Computed values

monoclinic Zn3Hg3Se4Te2 (Cm, monoclinic), neutral native zinc interstitial, 36-atom supercell, elemental reference states by PET-OMat-S (machine-learned potential) → formation enthalpy 0.45 eV
tetragonal In5NP4 (I-4, tetragonal), neutral nitrogen-on-phosphorus antisite, 30-atom supercell, elemental reference states by N12 (remark: doubtful: it includes the strain energy of another functional's geometry) → formation enthalpy 1.74 eV
VTaC2 (P3), neutral C interstitial, 36-atom cell, from the pure elements by PET-MAD-S 1.6 (machine-learned potential) → formation enthalpy 0.36 eV
monoclinic Ga4In4As7Sb (Pm, monoclinic), neutral gallium monovacancy (site 1 of 4), 32-atom supercell, elemental reference states by DFT-LDA (remark: doubtful: it includes the strain energy of another functional's geometry) → formation enthalpy 2.46 eV
Y2Pt3PdGa2 (P3m1), neutral Pt vacancy (next to 3 Ga, 4 Pt and 4 Y), 32-atom cell, from the pure elements by HSE (remark: doubtful: it includes the strain energy of another functional's geometry) → formation enthalpy 1.89 eV
NbWMo6 (P4/mmm), neutral Mo vacancy (site 3 of 3), 32-atom cell, from the pure elements by PET-OMAD-S (machine-learned potential) → formation enthalpy 3.13 eV
tetragonal GaPt2Mg (P4/mmm, tetragonal), neutral platinum monovacancy, 32-atom supercell, elemental reference states by GGA-PBEsol → formation enthalpy 1.82 eV
hexagonal FeTaB4 (P6/mmm, hexagonal), neutral boron monovacancy, 24-atom supercell, elemental reference states by PET-OMat-S (machine-learned potential) → formation enthalpy 0.13 eV
Sc2HfSiO7 (Cm), neutral Hf vacancy, 44-atom cell, from the pure elements by GGA-PBEsol → formation enthalpy 16.89 eV
Ta2O5 (Cmmm), neutral Ti interstitial, 28-atom cell, from the pure elements by r²SCAN → formation enthalpy 0.53 eV
Cd8S5SeTe2 (Pmm2), neutral Se-on-Te antisite, 32-atom cell, from the pure elements by MS-B86bl (remark: doubtful: it includes the strain energy of another functional's geometry) → formation enthalpy -0.43 eV
trigonal AlGaSeS (P-3m1, trigonal), neutral sulfur monovacancy, 32-atom supercell, elemental reference states by PBEsol+D3(BJ) (remark: doubtful: it includes the strain energy of another functional's geometry) → formation enthalpy 3.15 eV